Calculated properties

| Crystal | Symmetry | Method | Result |
|---|---|---|---|
| C6H14O9 | C2/c, No. 15 | r2SCAN+rVV10 | mean Bader charge (C) 0.32 e; mean Bader charge (H) 0.31 e; mean Bader charge (O) -0.69 e |
| TaZr2C3 | Pnma, No. 62 | DFT (r2SCAN) | volume 12 Å³ per atom |